Computed values

## Cd4Te3S [Pmm2, #25], Te vacancy, Wyckoff 1c, x = 0.5, y = 0, z = 0.27
HSE results
remark: further charges may be stable
trap level E_t − E_v (+2/0): 1.02 eV
trap depth E_c − E_t (+2/0): 0.33 eV

## alpha-PbO2-type GeO2 [Pbcn], Ga on Ge's site
HSE results
remark: further charges may be stable
trap level E_t − E_v (0/-1): 0.78 eV
trap depth E_c − E_t (0/-1): 3.20 eV

## PtGeSe [Pca21], P on Se's site
HSE results
trap level E_t − E_v (0/-1): 0.00 eV
trap depth E_c − E_t (0/-1): 0.85 eV

## Mg2ZnO3 [Cmc21, #36], F at the O position, Wyck. 4a, frac. coords. 0 0.33 0.89
HSE results
trap level E_t − E_v (+1/0): 4.19 eV
trap depth E_c − E_t (+1/0): 0.11 eV

## 4H-SiC [P63mc], Cl on C's site next to interstitial N
r²SCAN results
remark: Cl_C–N_i(+2) is lower with its parts further apart
trap level E_t − E_v (+2/0): 1.51 eV

## SrGa2Ge2O8 [P21/c], Ge vacancy, site 4e at 0.44 0.7 0.06
HSE results
remark: further charges may be stable
trap level E_t − E_v (0/-2): 3.26 eV
trap depth E_c − E_t (0/-2): 1.88 eV
trap level E_t − E_v (-2/-4): 4.19 eV
trap depth E_c − E_t (-2/-4): 0.96 eV

## bixbyite In2O3, complex formed by Mo at the In position and F in an interstitial position
r²SCAN results
trap level E_t − E_v (+1/0): 1.98 eV

## Cd3Se2S [Cc], interstitial H
r²SCAN+rVV10 with HSE06 band edges results
remark: further charges may be stable
trap level E_t − E_v (+1/-1): 1.66 eV
trap depth E_c − E_t (+1/-1): 0.03 eV

## MgB4 [Pnma], B vacancy, site 8d at 0.13 0.06 0.44
r²SCAN with HSE06 band edges results
remark: further charges may be stable
trap level E_t − E_v (-1/-2): 0.41 eV
trap depth E_c − E_t (-1/-2): 0.27 eV

## moskvinite-(Y) (KNa2YSi6O15), N at the O position, 8h site at (0, 0.12, 0.41)
HSE results
remark: further charges may be stable
trap level E_t − E_v (0/-1): 2.79 eV
trap depth E_c − E_t (0/-1): 3.91 eV

## La2MgGeO6 [R-3], Ca on La's site
r²SCAN with HSE06 band edges results
trap level E_t − E_v (0/-1): 0.82 eV
trap depth E_c − E_t (0/-1): 5.17 eV

## CsSeCN [Pnma], C vacancy
r²SCAN+rVV10 with HSE06 band edges results
trap level E_t − E_v (+1/0): 0.64 eV
trap depth E_c − E_t (+1/0): 4.29 eV
trap level E_t − E_v (0/-1): 3.07 eV
trap depth E_c − E_t (0/-1): 1.86 eV
trap level E_t − E_v (-1/-2): 3.91 eV
trap depth E_c − E_t (-1/-2): 1.02 eV